Computed values

aqueous [Pt(C3H4N2)(H2O)3]²⁺, square planar, singlet, ligand bound by 1 ring N, protonated at ring N; ligand, in any protonation state: pyrazole / B3LYP-D4/C-PCM with no outer waters / Pt–N(ring) distance 1.989 Å / min. Pt–water bond length 2.043 Å / longest Pt–OH2 bond length 2.074 Å